First-principles data

TlNiRu2O8 (space group C2/m)
functional: r2SCAN+U
ruthenium 4d occupation number per atom: 5.4
barycentre of the filled part of the Ru 4d band referenced to the Fermi energy: -6.28 eV
oxygen 2p occupation number per atom: 4.7
barycentre of the filled part of the O 2p band referenced to the Fermi energy: -4.37 eV

LaAgTa2O7 (space group I-4m2, No. 119)
functional: r2SCAN
tantalum 5d occupation number per atom: 2.3
tantalum 5d band centre (filled states only, valence band top at zero): -4.73 eV
oxygen 2p occupation number per atom: 4.9
oxygen 2p band centre (filled states only, valence band top at zero): -3.36 eV

Cs2Cd2Te2Se (space group C2/m, No. 12)
functional: r2SCAN+rVV10
tellurium 5p occupation number per atom: 5.1
tellurium 5p band centre (filled states only, valence band top at zero): -1.63 eV
selenium 4p occupation number per atom: 5.3
selenium 4p band centre (filled states only, valence band top at zero): -1.05 eV

Nb2V4Sn3C3 (space group C2/c, No. 15)
functional: r2SCAN
niobium 4d occupation number per atom: 4.2
barycentre of the filled part of the Nb 4d band referenced to the Fermi energy: -3.43 eV
vanadium 3d occupation number per atom: 3.9
barycentre of the filled part of the V 3d band referenced to the Fermi energy: -2.36 eV
tin 5s occupation number per atom: 1.4
barycentre of the filled part of the Sn 5s band referenced to the Fermi energy: -7.95 eV

V3PdPt4 (space group Pmmm, No. 47)
functional: r2SCAN
vanadium 3d occupation number per atom: 3.8
barycentre of the filled part of the V 3d band referenced to the Fermi energy: -2.09 eV
palladium 4d occupation number per atom: 9.2
barycentre of the filled part of the Pd 4d band referenced to the Fermi energy: -3.54 eV
platinum 5d occupation number per atom: 8.9
barycentre of the filled part of the Pt 5d band referenced to the Fermi energy: -4.09 eV

panichiite ((NH4)2SnCl6)
functional: r2SCAN+rVV10
tin 5p occupation number per atom: 1.1
tin 5p band centre (filled states only, valence band top at zero): -3.12 eV
chlorine 3p occupation number per atom: 5.5
chlorine 3p band centre (filled states only, valence band top at zero): -1.31 eV

Rh2PdGa2 (space group P4/mbm, No. 127)
functional: r2SCAN
gallium 4p occupation number per atom: 2.0
barycentre of the filled part of the Ga 4p band referenced to the Fermi energy: -4.00 eV

C6H6ClN (space group P2_1/c, No. 14)
functional: r2SCAN+rVV10
chlorine 3p occupation number per atom: 5.2
chlorine 3p band centre (filled states only, valence band top at zero): -2.20 eV

Sr4Pd (space group I4/mmm, No. 139)
functional: r2SCAN+rVV10
palladium 4d occupation number per atom: 9.7
barycentre of the filled part of the Pd 4d band referenced to the Fermi energy: -2.98 eV

Ti4Ni2Ga5 (space group P2/m, No. 10)
functional: r2SCAN
gallium 4p occupation number per atom: 2.3
barycentre of the filled part of the Ga 4p band referenced to the Fermi energy: -3.39 eV

RbMgScO3 (space group Cmcm)
functional: r2SCAN
rubidium 4p occupation number per atom: 5.9
rubidium 4p band centre (filled states only, valence band top at zero): -9.30 eV
scandium 3d occupation number per atom: 1.3
scandium 3d band centre (filled states only, valence band top at zero): -1.95 eV
oxygen 2p occupation number per atom: 5.2
oxygen 2p band centre (filled states only, valence band top at zero): -1.53 eV

Co2Ni3Cu (space group P-3m1)
functional: r2SCAN
cobalt 3d occupation number per atom: 7.7
barycentre of the filled part of the Co 3d band referenced to the Fermi energy: -2.96 eV
nickel 3d occupation number per atom: 8.8
barycentre of the filled part of the Ni 3d band referenced to the Fermi energy: -2.18 eV
copper 3d occupation number per atom: 9.7
barycentre of the filled part of the Cu 3d band referenced to the Fermi energy: -3.28 eV